First-principles data

Task: estimate the PBEsol result for the Hf<sub>2</sub>NbMo<sub>2</sub>C<sub>4</sub>H(103) surface [C2/m, #12].
Answer: vacuum work function 3.73 eV

Q: What does r2SCAN give for La<sub>16</sub>Ti<sub>15</sub>ReGe<sub>16</sub> [I-42m, #121]?
A: The bulk modulus B<sub>0</sub> is 65 GPa.

Q: What does r2SCAN give for Ni<sub>2</sub>Zn<sub>3</sub> [I4/mmm, #139]?
A: The magnetic moment per atom is 0.00 μB/atom.

Task: estimate the r²SCAN+rVV10 result for Ag2SiS3 [C2/m].
Answer: magnetic moment per atom 0.00 μB/atom